DFT results

Within PBEsol, ordered Hf$_{0.5}$Zr$_{0.25}$Ti$_{0.25}$N (space group P2/m, #10) ((001) in-plane biaxial strain of +1%) is found to have a near-Fermi-level density of states (DOS, window half-width ≈ 0.2 eV) of 0.363 states/eV per atom, an energy difference ΔE with respect to the unstrained lattice of 2.889 meV atom⁻¹ and a direction-averaged in-plane stress σ$_{ip}$ (positive for tension) of 4.653 GPa.
Within PBE, Ta3Mo3ZnGe (space group R3) (+0.8% uniaxial strain along [0001]) is found to have a near-Fermi-level density of states (DOS, window half-width ≈ 0.2 eV) of 0.805 states/eV per atom, an energy difference ΔE with respect to the unstrained lattice of 0.676 meV atom⁻¹ and a σ$_{uniaxial}$ (tensile > 0) of 1.615 GPa.
the Fe-Ni compound Fe$_4$Ni$_3$ (space group Immm, #71) ((001) in-plane biaxial strain of -3.6%) was studied in PBEsol, where its near-Fermi-level density of states (DOS, window half-width ≈ 0.2 eV) equals 0.840 states/eV per atom, its DOS spin polarization near E$_F$ equals -19.42 %, its largest local magnetic moment (spin contribution) equals 2.406 Bohr magnetons, its energy difference ΔE with respect to the unstrained lattice equals 40.37 meV atom⁻¹ and its direction-averaged in-plane stress σ$_{ip}$ (positive for tension) equals -16.66 GPa.
1T-CoTe$_2$ was studied in rev-vdW-DF2, where its near-Fermi-level density of states (DOS, window half-width ≈ 0.2 eV) equals 0.505 states/eV per atom, its average band velocity magnitude at E$_F$ equals 5.680 10⁵ m/s and its energy difference ΔE with respect to the Pnnm phase equals -22.58 meV atom⁻¹.